1. Rh2IrO6 [P42/mnm]: r²SCAN volume 10.4 Å³ per atom
2. AuPt₂Sr₃ [#65]: r²SCAN plasma frequency 4.45 eV, rms Fermi velocity 7.55 ×10⁵ m/s, resistivity times mean free path 20.2 ×10⁻¹⁶ Ω m², lowest plasma frequency 4.22 eV, highest plasma frequency 4.59 eV, resistivity times mean free path along best axis 17.8 ×10⁻¹⁶ Ω m²
3. Y6Au5 [Immm]: r²SCAN interband ε2 (3 eV) 4.5, interband ε2 (5 eV) 7.0
4. NiAsSe [P21/c]: r²SCAN states at the Fermi level 0.53 per eV per atom
5. Bi₄Sc₂Sr₃ [#12]: r2SCAN+rVV10 unscreened plasma energy of free electrons 1.39 eV, least unscreened plasma energy over polarisations 0.56 eV, lowest plasmon 12.40 eV, sunlight absorbed by an opaque piece 64 %, daylight through a 10 nm film 39 %, width of hyperbolic range 0.11 eV
6. TaNb3In [C2/m]: r²SCAN states at the Fermi level 0.99 per eV per atom
7. K2EuTa5O15 [Pbam]: r²SCAN sizes of spin moments (with spin-orbit coupling, Eu) 6.07 μB, net spin moment (with spin-orbit coupling) 5.98 μB per formula unit
8. La2Mg2Ni15 [R-3m]: r²SCAN quadrupole coupling size (Mg) 10.6 MHz, highest NQR line (Mg) 3.18 MHz
9. Br₆KTa [#216]: r2SCAN+rVV10 energy above hull 26 meV/atom, cohesive energy 3.55 eV/atom, density 4.20 g/cm³, formation energy with spin-orbit coupling -1.276 eV/atom
10. BiF₅Mg [#71]: r²SCAN electrons per atom (filled shells, Bi 6s) 1.9, band centre from the valence band top (filled shells, Bi 6s) -7.13 eV, electrons per atom (filled shells, Bi 6p) 0.9, band centre from the valence band top (filled shells, Bi 6p) -4.01 eV, electrons per atom (filled shells, F 2p) 5.7, band centre from the valence band top (filled shells, F 2p) -2.37 eV
11. Br₆Cs₃RbTl₂ [#12]: HSE06 calculated band gap 4.48 eV
12. Ge₂MgTb₂ [#127]: r²SCAN states at the Fermi level per eV per atom of its element (Tb 5d) 0.45, states at the Fermi level per eV per atom of its element (Ge 4s) 0.003, states at the Fermi level per eV per atom of its element (Ge 4p) 0.13